Calculated properties

| compound | symmetry | case | theory | remark | specific surface energy [J m-2] |
|---|---|---|---|---|---|
| Ti2TaNbC3 | R3m | (11-20) surface, 6.2 Å film | DFT (r2SCAN) | - | 3.3 |
| Ru3Sc4Si(1 1 0) | P4/mmm, tetragonal | 6.9 Å film | r2SCAN+SOC | doubtful: it includes the strain energy of another functional's geometry | 1.9 |
| Sr5CaO6 | C2/m | (010) surface, 16.1 Å film | DFT (LDA) | doubtful: it includes the strain energy of another functional's geometry | 1.3 |
| Ga2MgNi2Y(10-10) | P-3m1, trigonal | 14.4 Å film | SevenNet-l3i5 (machine-learned potential) | - | 1.3 |